Relaxed structures from a DFT study of Si on Al's site near the interface of amorphous Al2O3 on amorphous InGa3Zn2O8

They can include metastable forms and reference structures, such as a clean host or a free molecule. Learned potentials proposed many of the starting structures, and made any amorphous part.

A periodic cell (Al51Ga30In10O158SiZn20, charge +1), relaxed in HSE06:
270
Lattice="11 0 0 0 11 0 0 0 25.3497" pbc="T T T"
Ga 8.363 3.931 0.212
O 7.859 9.362 0.225
O 0.278 9.902 0.275
In 2.53 3.897 0.386
Zn 7.513 0.302 0.684
Zn 3.589 0.694 0.671
O 5.608 7.19 0.698
Ga 5.54 5.237 0.935
Ga 9.579 9.088 0.924
Ga 3.439 7.329 0.973
O 3.684 5.462 1.117
O 8.934 5.49 1.137
O 5.787 3.188 1.191
In 10.965 6.192 1.227
O 1.511 7.713 1.174
O 8.977 2.861 1.595
Zn 10.927 2.892 1.647
O 0.344 1.005 1.726
O 2.967 2.318 1.673
O 3.276 10.145 1.758
Zn 1.44 9.684 1.882
O 8.976 10.542 2.142
O 6.275 0.359 2.191
O 9.873 7.801 2.333
O 0.714 4.499 2.354
Ga 6.042 2.103 2.609
O 3.931 7.828 2.738
O 5.989 5.516 2.773
Zn 8.3 6.429 2.753
Ga 10.293 0.392 3.112
O 7.24 8.011 3.099
Zn 8.661 3.698 3.255
Ga 5.609 7.291 3.296
Ga 2.814 2.032 3.453
Ga 3.85 9.912 3.462
In 7.283 10.015 3.461
O 0.37 9.847 3.59
O 7.275 2.454 3.939
O 4.648 2.552 3.856
Zn 4.765 4.584 3.884
O 0.951 6.753 3.916
Ga 10.705 8.092 3.966
Ga 1.252 4.847 4.077
O 2.862 0.381 4.158
O 10.01 1.818 4.287
O 8.695 5.255 4.295
Zn 2.813 7.152 4.272
O 5.417 9.789 4.4
O 1.749 2.973 4.577
O 3.103 5.221 4.663
O 2.955 8.93 5.01
O 8.587 10.676 4.968
O 5.135 7.232 5.13
Zn 1.587 10.337 5.109
Ga 8.311 1.528 5.201
Ga 5.478 2.474 5.555
O 5.906 4.276 5.611
O 10.053 8.046 5.66
Zn 10.718 2.919 5.831
O 0.53 4.718 5.829
Ga 4.608 8.86 5.947
O 6.654 1.204 6.148
In 7.816 4.987 6.189
Zn 4.821 5.868 6.393
O 8.766 2.877 6.485
In 2.45 3.879 6.496
Zn 10.752 6.347 6.6
O 4.048 2.45 6.743
In 9.107 9.587 6.704
O 0.618 10.31 6.729
O 4.537 10.447 6.994
O 7.097 9.19 7.264
O 0.962 2.492 7.448
Ga 6.307 10.833 7.359
O 9.179 5.736 7.472
O 1.284 7.074 7.577
Zn 1.545 0.641 7.735
O 3.637 5.094 7.727
O 6.311 6.014 7.654
O 4.228 8.051 7.755
Ga 0.855 8.786 7.827
O 8.863 0.288 8.071
In 8.024 2.221 8.442
Ga 4.442 1.921 8.45
O 10.104 8.932 8.527
O 6.114 1.15 8.714
Zn 2.913 6.727 8.666
Ga 3.872 9.776 8.658
In 6.176 7.823 8.771
O 3.141 0.743 8.901
Ga 5.429 4.833 8.926
O 2.068 9.492 8.969
O 7.103 3.979 9.065
Ga 0.342 2.729 9.197
Zn 8.748 5.145 9.232
O 9.626 3.208 9.55
O 0.248 0.878 9.72
O 4.466 3.299 9.659
O 5.448 9.666 9.671
Ga 9.601 10.914 9.764
O 1.566 3.932 9.891
O 4.844 6.299 9.948
Ga 9.492 7.923 9.939
O 7.787 7.281 9.961
Zn 1.915 0.045 10.362
O 10.09 6.256 10.362
Zn 6.283 0.221 10.567
O 8.209 0.96 10.573
O 2.198 6.929 10.704
Ga 3.073 3.341 10.841
O 9.787 9.471 11.025
In 0.78 5.471 11.125
O 2.927 9.837 11.423
O 2.417 1.779 11.59
In 9.069 2.573 11.632
Zn 7.769 6.315 11.736
Ga 4.364 6.396 11.735
O 10.862 3.672 12.034
O 3.499 4.684 12.047
Ga 2.193 8.306 11.981
O 5.319 1.029 12.073
O 8.167 4.452 12.118
O 6.02 6.924 12.399
Zn 3.696 0.155 12.578
O 10.3 1.175 12.848
Ga 1.094 1.504 12.877
Ga 9.824 9.059 12.864
O 3.482 7.467 13.035
O 8.457 7.827 12.971
O 0.594 8.233 13.012
Ga 6.175 1.863 13.425
O 0.623 5.555 13.376
Ga 6.7 8.247 13.535
O 1.99 0.092 13.602
O 8.024 2.151 13.63
Si 0.033 4.057 13.611
O 5.974 3.676 13.667
Al 7.79 4.088 13.795
Zn 4.123 4.19 13.768
O 6.548 10.041 13.789
O 1.182 2.96 14.048
Al 0.694 7.025 14.341
O 9.742 10.035 14.42
O 9.668 4.036 14.503
Ga 9.45 0.952 14.596
O 7.538 5.57 14.792
Al 3.758 7.496 14.873
O 5.521 1.364 15.126
O 4.227 5.704 15.057
O 5.8 7.601 15.104
O 3.4 9.299 15.12
Al 2.054 10.482 15.236
O 2.101 6.77 15.293
Al 6.487 10.844 15.327
O 10.319 7.283 15.355
O 3.287 3.428 15.479
Al 5.911 5.78 15.629
Al 8.743 6.524 15.79
O 8.089 0.378 15.898
O 10.578 1.926 15.87
Al 1.459 2.544 15.883
Al 2.579 5.123 15.917
Al 9.976 9.014 15.948
O 2.314 1.009 16.052
O 8.292 8.265 16.093
O 0.696 9.664 16.06
Al 4.804 2.705 16.173
O 0.877 4.284 16.166
Al 9.931 3.586 16.42
O 5.866 4.12 16.482
O 5.771 9.805 16.527
Al 6.629 8.227 16.747
Al 4.113 9.359 16.77
O 8.194 2.865 16.906
O 9.073 5.162 16.895
O 4.108 7.643 17.011
O 6.814 6.376 17.138
Al 7.409 4.396 17.347
Al 8.059 1.215 17.474
O 2.725 5.306 17.648
O 2.92 10.22 17.599
O 4.386 1.956 17.668
O 1.623 2.541 17.833
Al 1.181 9.623 17.801
Al 2.759 1.042 17.942
O 10.28 9.117 18.12
O 10.383 3.459 18.242
Al 2.953 6.981 18.171
O 1.492 7.958 18.237
O 6.63 0.618 18.32
Al 1.272 4.351 18.274
O 9.46 0.821 18.476
O 6.919 8.521 18.473
O 0.974 0.21 18.614
Al 0.014 1.813 18.594
O 0.208 5.735 18.583
Al 7.347 6.823 18.935
Al 9.565 5.054 18.978
Al 10.845 7.431 18.963
O 7.611 4.774 19.063
O 9.088 6.859 19.066
Al 5.233 1.546 19.211
Al 9.563 10.261 19.349
Al 6.467 10.052 19.406
O 4.793 9.356 19.61
O 3.499 0.921 19.665
O 3.56 6.811 19.792
O 6.061 2.902 20.128
O 1.96 4.263 20.052
O 6.051 6.427 20.077
O 8.066 10.09 20.211
O 0.56 1.893 20.293
Al 1.074 0.147 20.502
Al 6.224 4.689 20.524
O 5.815 0.453 20.614
Al 4.997 7.835 20.616
O 2.184 9.737 20.584
O 9.872 4.71 20.696
O 0.277 7.489 20.679
Al 3.864 10.452 20.677
Al 3.028 5.492 20.811
O 10.527 10.328 20.787
Al 1.405 3.057 21.237
O 4.454 4.589 21.377
Al 6.669 1.805 21.479
Al 1.818 8.149 21.533
O 6.348 8.62 21.539
Al 0.145 5.825 21.551
O 1.906 6.263 21.926
O 3.69 8.236 21.871
Al 7.708 9.584 21.876
O 8.34 2.352 21.97
O 7.266 4.881 22.025
Al 8.946 4.213 22.146
O 2.77 2.445 22.244
O 1.103 0.379 22.291
O 0.529 4.01 22.396
O 4.006 10.941 22.474
Al 4.221 3.376 22.646
Al 10.713 10.173 22.601
O 9.182 9.06 22.718
O 7.199 0.111 22.832
O 5.708 2.441 22.836
O 9.882 6.036 22.785
Al 2.572 0.825 23.041
O 0.896 8.816 23.037
Al 6.647 5.776 23.431
O 5.083 6.413 23.401
Al 8.534 1.372 23.46
Al 9.329 7.479 23.546
Al 4.29 7.93 23.47
Al 5.468 10.822 23.507
O 10.028 0.481 23.873
O 9.324 3.765 23.933
O 7.654 7.118 24.019
Al 0.088 3.984 24.061
O 5.475 9.155 24.113
O 4.112 3.481 24.405
O 2.966 8.037 24.632
O 2.158 0.567 24.696
Al 5.767 2.592 24.758
O 6.692 4.591 24.816
Al 1.128 8.394 24.778
O 5.181 0.86 24.902
O 7.582 1.913 24.86
O 0.969 5.159 25.015
O 10.335 7.715 24.994
Al 6.651 8.196 25.044
O 0.566 2.607 25.061
Al 0.445 0.761 25.213

A periodic cell (Al51Ga30In10O158SiZn20, charge +1), relaxed in HSE06:
270
Lattice="11 0 0 0 11 0 0 0 25.3497" pbc="T T T"
Ga 8.365 3.95 0.216
O 7.863 9.368 0.21
O 0.27 9.906 0.273
In 2.527 3.903 0.399
Zn 7.528 0.306 0.695
Zn 3.577 0.686 0.665
O 5.598 7.202 0.671
Ga 5.538 5.245 0.933
Ga 9.578 9.087 0.919
Ga 3.449 7.344 0.96
O 3.684 5.474 1.104
O 8.947 5.503 1.132
O 5.793 3.189 1.191
In 10.979 6.199 1.222
O 1.518 7.722 1.156
O 8.972 2.87 1.593
O 0.335 1.003 1.73
O 2.966 2.31 1.666
Zn 10.922 2.889 1.651
O 3.274 10.13 1.742
Zn 1.434 9.684 1.882
O 8.974 10.542 2.14
O 6.278 0.358 2.192
O 0.739 4.491 2.332
O 9.877 7.803 2.32
Ga 6.045 2.103 2.61
O 3.935 7.824 2.735
O 5.988 5.526 2.766
Zn 8.304 6.421 2.758
Ga 10.286 0.39 3.123
O 7.246 8.01 3.086
Zn 8.668 3.683 3.271
Ga 5.613 7.299 3.311
Ga 2.823 2.027 3.45
Ga 3.851 9.895 3.449
In 7.287 10.014 3.469
O 0.369 9.845 3.587
O 7.276 2.45 3.943
O 4.65 2.555 3.851
Zn 4.778 4.59 3.894
O 0.947 6.742 3.882
Ga 10.704 8.087 3.96
O 2.869 0.37 4.141
Ga 1.256 4.835 4.065
O 10.001 1.831 4.285
O 8.689 5.247 4.302
Zn 2.805 7.144 4.265
O 5.417 9.761 4.385
O 1.753 2.966 4.568
O 3.102 5.218 4.656
O 2.954 8.92 5.002
O 8.608 10.673 4.965
O 5.139 7.218 5.136
Zn 1.595 10.334 5.103
Ga 8.306 1.521 5.213
Ga 5.478 2.466 5.553
O 5.903 4.27 5.616
O 10.045 8.034 5.646
Zn 10.702 2.923 5.845
O 0.524 4.712 5.812
Ga 4.605 8.846 5.947
O 6.64 1.174 6.123
In 7.811 4.977 6.204
Zn 4.811 5.868 6.412
O 8.758 2.857 6.508
In 2.447 3.878 6.489
Zn 10.748 6.341 6.595
O 4.043 2.445 6.732
In 9.116 9.58 6.713
O 0.614 10.302 6.716
O 4.537 10.433 6.982
O 7.101 9.185 7.25
O 0.962 2.493 7.448
Ga 6.304 10.824 7.361
O 9.188 5.715 7.478
O 1.311 7.062 7.523
Zn 1.536 0.633 7.725
O 3.626 5.085 7.734
O 6.31 6.005 7.661
O 4.23 8.035 7.758
Ga 0.865 8.764 7.803
O 8.871 0.272 8.101
Ga 4.438 1.918 8.441
In 8.038 2.216 8.492
O 10.118 8.869 8.494
Ga 3.873 9.763 8.649
O 6.116 1.156 8.701
Zn 2.885 6.702 8.696
In 6.179 7.823 8.768
O 3.141 0.73 8.874
Ga 5.435 4.828 8.94
O 2.068 9.476 8.95
O 7.113 3.982 9.076
Ga 0.359 2.725 9.202
Zn 8.759 5.14 9.245
O 9.655 3.22 9.586
O 5.462 9.68 9.648
O 0.256 0.875 9.725
O 4.465 3.293 9.653
Ga 9.595 10.942 9.805
O 1.553 3.925 9.931
Ga 9.498 7.914 9.928
O 4.841 6.296 9.957
O 7.782 7.301 9.964
Zn 1.929 0.022 10.339
O 10.058 6.244 10.405
Zn 6.291 0.235 10.558
O 8.214 1.01 10.583
O 2.127 6.891 10.689
Ga 3.074 3.332 10.843
O 9.785 9.472 11.01
In 0.725 5.421 11.216
O 2.95 9.804 11.385
O 2.438 1.738 11.548
In 9.146 2.607 11.68
Zn 7.813 6.314 11.734
Ga 4.406 6.373 11.752
Ga 2.194 8.277 11.938
O 3.54 4.662 12.048
O 5.334 1.016 12.077
O 8.162 4.447 12.123
O 10.896 3.682 12.218
O 6.054 6.904 12.415
Zn 3.705 0.131 12.548
O 10.299 1.088 12.807
Ga 1.087 1.45 12.81
Ga 9.841 9.071 12.856
O 3.497 7.464 13.008
O 8.482 7.826 12.98
O 0.605 8.251 13.004
Ga 6.205 1.841 13.425
O 0.692 5.576 13.414
Ga 6.726 8.238 13.539
O 1.999 0.045 13.566
O 8.052 2.127 13.642
O 6.005 3.651 13.694
Al 7.82 4.084 13.804
Zn 4.156 4.153 13.759
O 6.562 10.03 13.795
Si 0.169 4.073 13.866
O 1.266 2.815 14.01
Al 0.72 7.061 14.344
O 9.735 10.024 14.429
O 9.641 4.023 14.537
Ga 9.45 0.934 14.578
O 7.54 5.569 14.803
Al 3.78 7.509 14.843
O 4.226 5.701 15.025
O 5.532 1.352 15.129
O 5.803 7.597 15.105
O 3.433 9.301 15.122
Al 2.071 10.465 15.204
O 2.128 6.827 15.301
Al 6.488 10.829 15.334
O 10.338 7.283 15.363
O 3.3 3.425 15.476
Al 5.907 5.781 15.623
O 0.831 4.321 15.72
Al 1.497 2.526 15.819
Al 2.573 5.138 15.837
Al 8.765 6.516 15.773
O 8.087 0.371 15.906
O 10.572 1.921 15.87
O 2.325 0.986 16.044
Al 9.981 9.011 15.952
O 0.712 9.654 16.04
O 8.298 8.245 16.102
Al 4.815 2.7 16.162
Al 9.852 3.556 16.392
O 5.851 4.127 16.488
O 5.781 9.79 16.538
Al 6.637 8.215 16.757
Al 4.123 9.341 16.785
O 8.164 2.871 16.926
O 9.064 5.167 16.91
O 4.113 7.623 17.022
O 6.79 6.367 17.156
Al 7.385 4.419 17.356
Al 8.038 1.209 17.474
O 2.622 5.285 17.582
O 2.931 10.213 17.605
O 4.386 1.956 17.66
O 1.625 2.613 17.742
Al 1.194 9.629 17.778
Al 2.763 1.042 17.909
Al 2.923 6.958 18.136
O 10.282 9.137 18.105
O 10.416 3.487 18.182
O 1.481 7.961 18.228
O 6.621 0.614 18.333
Al 1.296 4.343 18.405
O 9.461 0.842 18.456
Al 0.015 1.822 18.523
O 6.923 8.515 18.487
O 0.991 0.243 18.561
O 0.223 5.733 18.605
Al 7.345 6.82 18.943
Al 9.561 5.066 18.956
Al 10.843 7.444 18.959
O 7.611 4.78 19.073
O 9.093 6.866 19.056
Al 5.227 1.547 19.204
Al 9.563 10.283 19.33
Al 6.458 10.033 19.434
O 4.764 9.361 19.574
O 3.475 0.941 19.653
O 3.549 6.777 19.753
O 6.058 2.898 20.13
O 1.994 4.25 20.091
O 6.045 6.425 20.084
O 0.58 1.928 20.226
O 8.076 10.134 20.203
Al 1.089 0.177 20.462
Al 6.225 4.686 20.532
O 5.781 0.449 20.615
Al 4.983 7.839 20.574
O 2.182 9.754 20.572
O 9.877 4.709 20.675
O 0.27 7.506 20.675
Al 3.865 10.471 20.658
Al 3.044 5.507 20.843
O 10.544 10.352 20.755
Al 1.401 3.034 21.261
O 4.462 4.591 21.393
Al 6.666 1.795 21.48
Al 0.134 5.836 21.54
Al 1.809 8.169 21.522
O 6.348 8.672 21.451
O 3.687 8.217 21.841
O 1.891 6.272 21.923
Al 7.714 9.605 21.86
O 8.34 2.357 21.962
O 7.272 4.881 22.025
Al 8.954 4.216 22.139
O 1.096 0.433 22.253
O 2.775 2.451 22.259
O 0.506 3.999 22.392
O 3.993 10.934 22.466
Al 10.717 10.202 22.574
Al 4.227 3.377 22.66
O 9.187 9.073 22.692
O 7.194 0.127 22.812
O 5.708 2.433 22.839
O 9.867 6.043 22.765
Al 2.567 0.823 23.036
O 0.905 8.854 23.022
Al 6.652 5.78 23.428
O 5.09 6.423 23.373
Al 4.288 7.933 23.449
Al 8.535 1.387 23.458
Al 9.33 7.492 23.53
Al 5.462 10.833 23.494
O 10.031 0.489 23.856
O 9.319 3.767 23.932
O 7.653 7.134 23.997
Al 0.085 3.974 24.064
O 5.486 9.156 24.071
O 4.118 3.485 24.415
O 2.968 8.049 24.612
O 2.144 0.551 24.685
Al 5.765 2.584 24.768
O 6.696 4.607 24.82
Al 1.129 8.411 24.766
O 5.167 0.857 24.896
O 7.578 1.907 24.859
O 0.969 5.156 25.003
O 10.342 7.721 24.971
Al 6.651 8.207 25.028
O 0.561 2.6 25.062
Al 0.438 0.76 25.218

A periodic cell (Al51Ga30In10O158SiZn20, net moment 1 μB), relaxed in HSE06:
270
Lattice="11 0 0 0 11 0 0 0 25.3497" pbc="T T T"
Ga 8.368 3.95 0.21
O 7.868 9.366 0.207
O 0.282 9.904 0.265
In 2.524 3.901 0.397
Zn 7.548 0.313 0.695
Zn 3.589 0.691 0.674
O 5.596 7.189 0.66
Ga 5.537 5.237 0.934
Ga 9.584 9.088 0.919
Ga 3.448 7.338 0.966
O 3.683 5.468 1.106
O 8.946 5.507 1.116
O 5.785 3.191 1.184
In 10.981 6.197 1.235
O 1.519 7.72 1.163
O 8.981 2.87 1.578
O 0.341 0.996 1.728
O 2.969 2.313 1.666
Zn 10.929 2.882 1.654
O 3.281 10.127 1.737
Zn 1.438 9.695 1.883
O 8.983 10.549 2.122
O 6.278 0.358 2.175
O 0.743 4.488 2.328
O 9.878 7.806 2.323
Ga 6.044 2.102 2.603
Zn 8.304 6.423 2.746
O 3.943 7.825 2.731
O 5.993 5.523 2.761
Ga 10.287 0.389 3.128
O 7.243 8.017 3.056
Zn 8.693 3.673 3.27
Ga 5.62 7.295 3.307
Ga 3.854 9.895 3.446
Ga 2.822 2.029 3.45
In 7.289 10.019 3.457
O 0.374 9.846 3.588
O 4.652 2.546 3.848
O 7.285 2.451 3.918
Zn 4.781 4.582 3.888
O 0.956 6.746 3.867
Ga 10.71 8.087 3.963
O 2.866 0.367 4.133
Ga 1.264 4.838 4.062
O 10.004 1.855 4.26
O 8.7 5.255 4.281
Zn 2.813 7.146 4.263
O 5.424 9.771 4.38
O 1.756 2.972 4.564
O 3.108 5.224 4.645
O 8.633 10.682 4.93
O 2.968 8.919 4.999
O 5.158 7.223 5.13
Zn 1.603 10.329 5.111
Ga 8.308 1.529 5.196
Ga 5.468 2.461 5.559
O 5.907 4.263 5.6
O 10.062 8.036 5.653
Zn 10.704 2.933 5.841
O 0.531 4.726 5.808
Ga 4.626 8.854 5.944
O 6.646 1.171 6.105
In 7.824 4.989 6.183
Zn 4.835 5.857 6.394
O 8.753 2.88 6.476
In 2.446 3.882 6.499
Zn 10.761 6.345 6.61
O 4.034 2.436 6.737
In 9.118 9.587 6.696
O 0.641 10.302 6.734
O 4.547 10.443 6.985
O 7.1 9.177 7.233
O 0.952 2.504 7.438
Ga 6.322 10.829 7.36
O 9.192 5.727 7.474
O 6.331 5.999 7.645
O 1.296 7.067 7.586
Zn 1.552 0.662 7.714
O 3.649 5.087 7.722
O 4.246 8.044 7.739
Ga 0.867 8.783 7.842
O 8.847 0.285 8.059
Ga 4.436 1.914 8.448
In 8.028 2.232 8.451
O 10.112 8.938 8.535
Ga 3.884 9.769 8.649
O 6.115 1.154 8.699
Zn 2.939 6.727 8.654
In 6.197 7.816 8.76
O 3.138 0.725 8.896
Ga 5.445 4.825 8.934
O 2.092 9.444 8.997
O 7.114 3.985 9.112
Ga 0.345 2.728 9.199
Zn 8.762 5.155 9.241
O 9.633 3.216 9.557
O 0.247 0.872 9.717
O 4.471 3.29 9.661
O 5.463 9.662 9.659
Ga 9.596 10.906 9.755
O 1.577 3.927 9.893
O 4.854 6.301 9.933
Ga 9.507 7.92 9.948
O 7.803 7.261 9.961
Zn 1.902 0.016 10.346
O 10.127 6.261 10.364
Zn 6.291 0.221 10.561
O 8.208 0.959 10.575
Ga 3.08 3.333 10.844
O 2.276 6.922 10.758
O 9.784 9.465 11.039
In 0.812 5.472 11.127
O 2.927 9.849 11.443
O 2.423 1.775 11.605
In 9.062 2.582 11.624
Zn 7.729 6.311 11.734
Ga 4.304 6.421 11.707
O 10.864 3.672 12.043
Ga 2.192 8.327 12.015
O 5.325 1.039 12.073
O 8.165 4.46 12.141
O 3.492 4.683 12.05
O 5.98 6.936 12.388
Zn 3.682 0.197 12.565
O 10.288 1.182 12.864
Ga 1.082 1.505 12.872
Ga 9.806 9.05 12.87
O 8.436 7.816 12.992
O 0.588 8.235 13.034
O 3.471 7.479 13.074
Ga 6.175 1.866 13.43
O 0.634 5.55 13.398
Ga 6.673 8.246 13.526
O 1.977 0.098 13.615
Si 0.031 4.056 13.616
O 8.021 2.156 13.656
O 5.972 3.677 13.696
Al 7.789 4.084 13.811
Zn 4.126 4.204 13.764
O 6.54 10.039 13.8
O 1.173 2.955 14.063
Al 0.698 7.022 14.353
O 9.732 10.032 14.427
O 9.673 4.042 14.522
Ga 9.444 0.955 14.6
O 7.534 5.564 14.812
Al 3.752 7.5 14.892
O 5.518 1.365 15.136
O 4.221 5.704 15.075
O 5.798 7.599 15.115
O 3.391 9.302 15.145
Al 2.046 10.484 15.24
O 2.096 6.772 15.324
Al 6.481 10.844 15.334
O 10.32 7.282 15.365
O 3.283 3.427 15.487
Al 5.906 5.779 15.639
Al 8.745 6.524 15.792
O 8.084 0.376 15.908
O 10.574 1.924 15.89
Al 1.457 2.542 15.888
Al 2.581 5.12 15.926
Al 9.972 9.014 15.944
O 2.31 1.006 16.067
O 8.294 8.26 16.111
O 0.688 9.668 16.072
Al 4.801 2.705 16.175
O 0.879 4.283 16.191
Al 9.928 3.587 16.425
O 5.858 4.121 16.5
O 5.768 9.805 16.537
Al 6.626 8.226 16.752
Al 4.11 9.364 16.788
O 8.189 2.869 16.914
O 9.07 5.167 16.908
O 4.109 7.647 17.026
O 6.804 6.375 17.153
Al 7.405 4.4 17.353
Al 8.054 1.217 17.479
O 2.917 10.222 17.622
O 4.383 1.956 17.673
O 2.728 5.305 17.66
O 1.621 2.54 17.845
Al 1.177 9.624 17.811
Al 2.756 1.044 17.948
O 10.281 9.117 18.14
O 10.379 3.462 18.249
Al 2.949 6.981 18.175
O 1.49 7.958 18.244
O 6.627 0.618 18.327
Al 1.266 4.353 18.269
O 9.455 0.826 18.482
O 6.917 8.521 18.48
O 0.965 0.212 18.621
Al 0.01 1.816 18.594
O 0.205 5.739 18.585
Al 7.343 6.825 18.94
Al 9.562 5.057 18.979
Al 10.84 7.434 18.969
O 7.608 4.773 19.071
O 9.084 6.86 19.078
Al 5.23 1.544 19.213
Al 6.464 10.049 19.417
Al 9.564 10.268 19.354
O 4.786 9.358 19.605
O 3.494 0.923 19.673
O 3.557 6.814 19.796
O 6.062 2.899 20.128
O 1.953 4.268 20.054
O 6.046 6.426 20.079
O 8.067 10.1 20.213
O 0.554 1.897 20.297
Al 1.071 0.152 20.505
Al 6.223 4.687 20.524
O 5.811 0.452 20.617
Al 4.994 7.836 20.613
O 2.175 9.738 20.581
O 9.874 4.71 20.696
O 0.276 7.489 20.684
Al 3.856 10.448 20.679
Al 3.026 5.491 20.811
O 10.524 10.335 20.795
Al 1.403 3.059 21.238
O 4.45 4.582 21.368
Al 6.669 1.802 21.48
Al 1.816 8.152 21.534
O 6.351 8.631 21.518
Al 0.147 5.824 21.554
O 1.909 6.267 21.928
O 3.69 8.252 21.866
Al 7.71 9.59 21.876
O 8.339 2.354 21.965
O 7.266 4.881 22.022
Al 8.946 4.216 22.145
O 2.768 2.449 22.244
O 1.105 0.383 22.293
O 0.53 4.014 22.397
O 4.003 10.944 22.472
Al 4.219 3.38 22.647
Al 10.712 10.178 22.607
O 9.182 9.062 22.717
O 7.198 0.118 22.826
O 5.707 2.444 22.832
O 9.877 6.037 22.781
Al 2.573 0.83 23.044
O 0.898 8.821 23.033
Al 6.646 5.78 23.426
O 5.083 6.417 23.354
Al 8.535 1.382 23.46
Al 9.33 7.48 23.547
Al 4.294 7.933 23.463
Al 5.466 10.829 23.504
O 10.026 0.485 23.87
O 9.324 3.761 23.926
O 7.651 7.124 24.008
Al 0.088 3.982 24.063
O 5.482 9.158 24.098
O 4.11 3.489 24.403
O 2.97 8.039 24.62
O 2.157 0.568 24.695
Al 5.764 2.593 24.759
O 6.693 4.598 24.81
Al 1.132 8.397 24.775
O 5.167 0.868 24.891
O 7.577 1.911 24.854
O 0.969 5.162 25.006
O 10.341 7.716 24.986
Al 6.656 8.205 25.039
O 0.564 2.604 25.058
Al 0.446 0.761 25.218
